[r2SCAN] weberite-type TaLa3O7, Al at an interstitial site (Al_i) (remark: with the framework broken): single-atom aluminum binding energy in the host = -2.42 eV
[r²SCAN+rVV10] ordered Hg0.5Cd0.5Te (space group P-4m2), Al at an interstitial site (Al_i) (remark: may include the filling of a band): single-atom aluminum binding energy in the host = -2.10 eV, insertion voltage for a single Al atom = -0.70 V
[r²SCAN+rVV10] wurtzite CdTe (space group P63mc), interstitial Al (remark: may include the filling of a band): single-atom aluminum binding energy in the host = -2.68 eV, insertion voltage for a single Al atom = -0.89 V
[r2SCAN] c-Zr3N4, Al at an interstitial site (Al_i) (remark: may include the filling of a band): single-atom aluminum binding energy in the host = -5.54 eV, insertion voltage for a single Al atom = -1.85 V
[MS2] BeZnGe2N4 (space group I-4), Al at an interstitial site (Al_i) (remark: with one Be atom pushed out of its site, may include the filling of a band): single-atom aluminum binding energy in the host = -4.27 eV, insertion voltage for a single Al atom = -1.42 V
[r²SCAN+rVV10] MgCd3Te4 (space group Amm2), interstitial Al (remark: may include the filling of a band, with the framework broken): single-atom aluminum binding energy in the host = -3.02 eV
[r2SCAN] Y13Gd3O24 (space group P1), Al at an interstitial site (Al_i): single-atom aluminum binding energy in the host = -4.00 eV, insertion voltage for a single Al atom = -1.33 V, volume occupied by a single inserted Al atom = 16.5 Å3, ΔM_tot of the cell on adding one Al atom = 1 μB
[r2SCAN] ZrY5N6 (space group C2/m), Al at an interstitial site (Al_i): single-atom aluminum binding energy in the host = -5.56 eV, insertion voltage for a single Al atom = -1.85 V, volume occupied by a single inserted Al atom = 15.6 Å3, ΔM_tot of the cell on adding one Al atom = 0.00 μB
[r2SCAN] InZr2N (space group P63/mmc), Al at an interstitial site (Al_i): single-atom aluminum binding energy in the host = -2.06 eV, insertion voltage for a single Al atom = -0.69 V, volume occupied by a single inserted Al atom = 12.6 Å3, ΔM_tot of the cell on adding one Al atom = 0.00 μB
[r2SCAN] V3Ti2C4 (space group C2/m), Al at an interstitial site (Al_i) (remark: with one C atom pushed out of its site, with the framework broken): single-atom aluminum binding energy in the host = -4.60 eV
[r2SCAN] TaScN2 (space group P63/mmc), Al at an interstitial site (Al_i) (remark: with one N atom pushed out of its site, with the framework broken): single-atom aluminum binding energy in the host = -10.64 eV
[r2SCAN] MoTi3C3 (space group Cmcm), Al at an interstitial site (Al_i): single-atom aluminum binding energy in the host = -3.72 eV, insertion voltage for a single Al atom = -1.24 V, volume occupied by a single inserted Al atom = 15.1 Å3, ΔM_tot of the cell on adding one Al atom = 0.00 μB
[r2SCAN] Re2RhPt8 (space group C2/m), interstitial Al (remark: with the framework broken): single-atom aluminum binding energy in the host = -1.52 eV
[r2SCAN] Ni7B3 (space group P63mc), Al at an interstitial site (Al_i) (remark: with one B atom pushed out of its site, with the framework broken): single-atom aluminum binding energy in the host = -1.38 eV
[r2SCAN] AuPt7 (space group Fm-3m), Al at an interstitial site (Al_i) (remark: sensitive to the k-mesh): single-atom aluminum binding energy in the host = -0.29 eV, insertion voltage for a single Al atom = -0.10 V
[r2SCAN] ZnTi3N (space group Cmcm), Al at an interstitial site (Al_i) (remark: with one Zn atom pushed out of its site, with the framework broken): single-atom aluminum binding energy in the host = -2.21 eV
[r2SCAN] Zr6C3O2 (space group C2/m), Al at an interstitial site (Al_i): single-atom aluminum binding energy in the host = -3.56 eV, insertion voltage for a single Al atom = -1.19 V, volume occupied by a single inserted Al atom = 17.2 Å3, ΔM_tot of the cell on adding one Al atom = 0.00 μB
[r2SCAN] Hf2BBi (space group P63/mmc), interstitial Al (remark: sensitive to the k-mesh): single-atom aluminum binding energy in the host = -3.00 eV, insertion voltage for a single Al atom = -1.00 V
[r2SCAN] V5SiC2 (space group I4/mcm), Al at an interstitial site (Al_i) (remark: with one C atom pushed out of its site, with the framework broken): single-atom aluminum binding energy in the host = -4.48 eV
[r2SCAN] Ni5B2 (space group C2/c), Al at an interstitial site (Al_i) (remark: with the framework broken): single-atom aluminum binding energy in the host = -1.28 eV
[r2SCAN] ordered Hf0.5Zr0.5O2 (space group P21/c), Al at an interstitial site (Al_i) (remark: may include the filling of a band): single-atom aluminum binding energy in the host = -3.72 eV, insertion voltage for a single Al atom = -1.24 V
[r2SCAN] Y3Zn7Ga4 (space group C2/m), interstitial Al (remark: with one Zn atom pushed out of its site, with the framework broken): single-atom aluminum binding energy in the host = -0.57 eV
[r2SCAN] Zr3TiN4 (space group R-3m), interstitial Al: single-atom aluminum binding energy in the host = -5.61 eV, insertion voltage for a single Al atom = -1.87 V, volume occupied by a single inserted Al atom = 19.5 Å3, ΔM_tot of the cell on adding one Al atom = 0.00 μB
[PBEsol] Pd5Si (space group C2/m), Al at an interstitial site (Al_i) (remark: with one Pd atom pushed out of its site): single-atom aluminum binding energy in the host = 0.55 eV, insertion voltage for a single Al atom = 0.18 V, volume occupied by a single inserted Al atom = 21.0 Å3
[r2SCAN] Nb3B2 (space group P4/mbm), Al at an interstitial site (Al_i) (remark: with one B atom pushed out of its site, with the framework broken): single-atom aluminum binding energy in the host = -4.34 eV